Calculated properties

PBEsol predicts that ZrCo2Si2 in I4/mmm (under biaxial strain of -1% in the (001) plane) has a lattice constant a of 3.672 Å, a lattice constant c of 9.675 Å, a density of 6.752 g/cm³, a mean distance to the nearest neighbour of 2.345 Å, a shortest distance from Zr to its first shell of neighbours of 2.849 Å and a longest distance from Zr to its first shell of neighbours of 3.037 Å. r²SCAN predicts that InScAl2N4 in P2/m has a lattice constant a of 5.258 Å, a lattice constant b of 3.062 Å, a lattice constant c of 5.333 Å, a density of 5.524 g/cm³, a mean distance to the nearest neighbour of 2.112 Å and a β of the conventional cell of 109.2 °. PBEsol predicts that SnWO5 in Pmn21 (at 6 GPa) has a lattice constant a of 3.766 Å, a lattice constant b of 3.825 Å, a lattice constant c of 13.24 Å, a density of 6.661 g/cm³ and a mean distance to the nearest neighbour of 1.874 Å. PBEsol predicts that Ga3P2Sb in I-4m2 (under biaxial strain of -4.5% in the (110) plane) has a lattice constant a of 3.999 Å, a lattice constant c of 16.20 Å, a density of 5.056 g/cm³, a mean distance to the nearest neighbour of 2.385 Å, a shortest distance from Ga to its first shell of neighbours of 2.354 Å and a longest distance from Ga to its first shell of neighbours of 2.538 Å. PBEsol predicts that MoWGe2Si2 in Cm (under biaxial strain of +1% in the (001) plane) has a lattice constant a of 8.086 Å, a lattice constant b of 4.647 Å, a lattice constant c of 9.169 Å, a density of 9.276 g/cm³, a mean distance to the nearest neighbour of 2.620 Å and a shortest distance from W to its first shell of neighbours of 2.585 Å. LDA predicts that SnGe2SiO8 in C2/m (under biaxial strain of -3% in the (001) plane) has a lattice constant a of 8.438 Å, a lattice constant b of 5.649 Å, a lattice constant c of 4.583 Å, a density of 6.387 g/cm³, a mean distance to the nearest neighbour of 1.809 Å and a shortest distance from Sn to its first shell of neighbours of 1.992 Å. PBE+U predicts that Fe4ZnCoO8 in F-43m has a lattice constant a of 8.529 Å. PBE predicts that Zr4CN3 in Cmmm (-2% uniaxial strain along [001]) has a lattice constant a of 6.590 Å, a lattice constant b of 9.276 Å, a lattice constant c of 3.207 Å, a density of 7.097 g/cm³, a mean distance to the nearest neighbour of 2.296 Å and a shortest distance from Zr to its first shell of neighbours of 2.288 Å. PBEsol predicts that MoMnN2 in P-6m2 (at p = 12 GPa) has a lattice constant a of 2.783 Å, a lattice constant c of 10.40 Å, a density of 8.516 g/cm³, a mean distance to the nearest neighbour of 2.043 Å, a shortest distance from N to its first shell of neighbours of 2.013 Å and a longest distance from N to its first shell of neighbours of 2.115 Å. PBE gives GeTiCSn in Pmm2 a lattice constant a of 3.458 Å, a lattice constant b of 3.488 Å, a lattice constant c of 6.530 Å, a density of 5.296 g/cm³, a mean distance to the nearest neighbour of 2.224 Å and a shortest distance from C to its first shell of neighbours of 2.023 Å. PBEsol predicts that GeSi5 in P3m1 has a lattice constant a of 3.868 Å, a lattice constant c of 9.468 Å, a density of 2.884 g/cm³, a mean distance to the nearest neighbour of 2.358 Å, a shortest distance from Ge to its first shell of neighbours of 2.379 Å and a longest distance from Ge to its first shell of neighbours of 2.400 Å. PBEsol predicts that Sn2InCuP4 in I-4 has a lattice constant a of 5.694 Å, a lattice constant c of 11.38 Å, a density of 4.856 g/cm³, a mean distance to the nearest neighbour of 2.372 Å, a shortest distance from Cu to its first shell of neighbours of 2.274 Å and a longest distance from Cu to its first shell of neighbours of 2.274 Å.